{"formula": "isolated system of one neutral chlorine atom and one neutral cobalt atom", "case": "lowest-energy state found, with respect to the isolated atoms", "xc": "scalar-relativistic MP2", "remark": "not checked against measurements", "pair potential V(r) at r = 1.1 Å [eV]": 34.25, "pair potential V(r) at r = 1.2 Å [eV]": 20.66, "pair potential V(r) at r = 1.3 Å [eV]": 11.84, "pair potential V(r) at r = 1.4 Å [eV]": 5.953, "pair potential V(r) at r = 1.5 Å [eV]": 2.034, "pair potential V(r) at r = 1.6 Å [eV]": -0.510}
{"formula": "a-InGaZnO4 (cooling rate 270 K/ps)", "case": "O atom (bonded to 2 Ga and 2 Zn at 1.85 to 2.08 Å), pristine structure from quench run 8", "xc": "r²SCAN", "remark": "such values missed their lab check; a learned potential made the glass", "¹⁷O C_Q [MHz]": -2.94, "quadrupolar asymmetry parameter ηQ": 0.65}
{"formula": "extra H atom at an interstitial site near the amorphous HfO2/amorphous InGa3Zn2O8 interface", "case": "d = 3.8 Å from interface 2 into a-HfO2, bonding: 1 O (q = +1), 3 Hf (q = -1)", "xc": "HSE", "remark": "one site in one model", "total spin moment in charge state +1 [μB]": 0.00, "H–O bond length, the shortest bond of the H atom, in charge state +1 [Å]": 0.979, "intrinsic atomic orbital charge, H atom, q = +1 [e]": 0.37}
{"formula": "SiO2/4H-SiC (polar faces, model 2)", "case": "O atom (bonded to 1 C at 1.46 Å and 1 Si at 1.63 Å with an angle of 128°; 0.7 Å into the amorphous SiO2 from the interface at the C face (000-1) of 4H-SiC) in a stack", "xc": "PBEsol ΔSCF on HSE06 geometries", "remark": "atoms' shifts narrowly missed their lab check; one small model of the interface", "oxygen 1s binding energy minus its average over the interior of the amorphous SiO2 layer [eV]": -0.35, "initial-state contribution to the O 1s core-level shift relative to the mean line inside the amorphous SiO2 [eV]": 0.64, "O 1s final-state shift vs. the mean BE inside the a-SiO2 layer [eV]": -0.99}
{"formula": "reaction TaCp(CO)* → Ta(Cp)* + CO* on Al-terminated Al3Ta(110)", "xc": "rev-vdW-DF2", "remark": "this method puts whole depositions too far uphill", "reaction energy with each species adsorbed separately [eV]": 1.15}
{"formula": "clean W(110) surface", "case": "reaction MoCl5 → MoCl4* + Cl* at a full inhibitor layer of 1,3-diisopropylimidazol-2-ylidene (bound by IiPr → C9H15N2* + ½ H2; 1.3 per nm²), 10 Pa gas pressure, 1.48 nm² cell", "xc": "transition-state theory on optB88-vdW//r²SCAN+rVV10", "remark": "not checked against measurements; an unconfirmed saddle; the inhibitors move aside, over an unknown barrier; with estimated vibrations", "Arrhenius parameter Ea for the rate constant from the adsorbed state at 400 °C [eV]": 0.16, "log10 of the surface reaction rate constant relative to the adsorbed state, k in s⁻¹, T = 400 °C": 12.0, "log10 of the reactive sticking coefficient at 400 °C": 0.0}
{"formula": "clean Ru(0001) surface", "case": "reaction RuCp2 → C10H9Ru* + H* (by C-H scission; RuCp2 = bis(cyclopentadienyl)ruthenium) at a full inhibitor layer of bis(dimethylamino)dimethylsilane (bound by SiMe2(NMe2)2 → SiC6H17N2* + ½ H2; 1.9 per nm²), simulation cell cross-section 1.57 nm²", "xc": "r²SCAN+rVV10", "remark": "not checked against measurements; an unconfirmed saddle; the inhibitors move aside, over an unknown barrier", "energy of the transition state with respect to the separated reactants [eV]": 0.59, "ETS − EIS, with the adsorbed state as initial state (IS) [eV]": 1.37, "shift of the transition-state energy by the inhibitor, inhibited less uninhibited surface, each at its best site [eV]": 2.67}
{"formula": "gaseous FeI(CO)⁻", "case": "triplet, anion of: carbonyliodoiron", "xc": "ωB97X-D3(BJ)", "Hirshfeld charge of the iron atom [e]": -0.13, "Hirshfeld charge of the iodine atom [e]": -0.46, "Hirshfeld charge on the CO ligand [e]": -0.41, "Hirshfeld atomic spin population of iron": 2.48, "Hirshfeld atomic spin population of iodine": 0.02, "Hirshfeld ρs(CO ligand)": -0.50}
{"formula": "amorphous hydrogenated silicon carbonitride (a-SiCN:H) containing 39 at.% hydrogen (Si36N22C28H54 model)", "case": "reaction Si-C + CH3OH → Si-OCH3 + H-C of one molecule with one Si-C bond, in the reacted structure, from one site chosen for its low-lying saddle point, scissile bond 1.96 Å, target Si with a first shell of 1 N and 3 C, leaving C with 1 H and 3 Si at 102°, 111° and 121° to the scissile bond", "xc": "r²SCAN+rVV10", "remark": "the glass is a bond-switching model", "Si–C distance (attacked atom to leaving atom) [Å]": 3.60, "separation between the Si under attack and the incoming molecule's O [Å]": 1.64, "interatomic distance between the reacting molecule's O and the migrating H [Å]": 1.90, "leaving C–transferred H separation [Å]": 1.09}
{"formula": "bare bixbyite In2O3(111)", "case": "reaction HfCl4 → HfCl3* + Cl* (dissociative adsorption), 1.78 nm² cell", "xc": "HSE06-D3(BJ)//r²SCAN+rVV10", "remark": "not checked against measurements; other bonds change too", "energy of adsorption before reaction, with negative values for bound states [eV]": -2.96, "reaction energy from separated reactants to product [eV]": -3.00}
{"formula": "gas-phase dissociation tBuBr → CH3CBrCH3 + CH3", "case": "parent molecule: tert-butyl bromide", "xc": "ωB97M-V//ωB97X-D3(BJ)", "remark": "not checked against measurements", "BDE(0 K) [eV]": 3.73}
{"formula": "TiO2 (anatase, (101) surface, no adsorbates)", "case": "ordered monolayer of the sulfonic acid C18H38O3S (R-SO3H → RSO3* + H*, R = octadecyl, H* on a surface anion)", "xc": "BEEF-vdW on rev-vdW-DF2 geometries", "remark": "not checked against measurements; a small difference, which magnifies errors", "grafting energy per additional molecule between grafting densities of 2.58 and 3.45 nm⁻² (negative = favourable) [eV]": -2.2, "grafting energy per additional molecule between grafting densities of 3.45 and 5.17 nm⁻² (negative = favourable) [eV]": -1.2}
{"formula": "HfO2", "sg": "Pca21", "case": "interstitial Ti", "xc": "r²SCAN", "QTAIM charge of the Ti atom with the defect in the +4 charge state [e]": 2.25, "QTAIM charge of the Ti atom with the defect in the +3 charge state [e]": 1.95, "QTAIM charge of the Ti atom with the defect in the +2 charge state [e]": 1.62, "QTAIM charge of the Ti atom with the defect in the +1 charge state [e]": 1.38, "QTAIM charge of the Ti atom with the defect in the 0 charge state [e]": 1.13, "QTAIM charge of the Ti atom with the defect in the -2 charge state [e]": 0.92}
{"formula": "wurtzite AlN", "case": "stress-free", "xc": "HSE", "lattice constant a [Å]": 3.105, "unit-cell edge c [Å]": 4.968}
{"formula": "H_i defect in amorphous In-Ga-Zn oxide, cation ratio In:Ga:Zn = 2:3:1", "case": "174-atom supercell, sample 3, EF at the CBM, referenced to ½H2", "xc": "r²SCAN", "remark": "a learned potential made the glass; not checked against measurements", "defect formation energy at the lowest-energy site, q = +1 [eV]": -0.90, "energy of formation at the most favourable site (charge -1, only the hydride included at -1) [eV]": 0.77}
{"formula": "O-deficient Si-doped monoclinic Hf0.5Zr0.5O2 (P21/c), 6.25% of cations replaced by Si and 1.56% of O sites vacant without charge compensation", "case": "zero external stress, random alloy modelled by one Hf15Zr15Si2O63 SQS", "xc": "r²SCAN+rVV10", "monoclinic angle [°]": 99.5, "volume/cation [Å^3]": 34.40}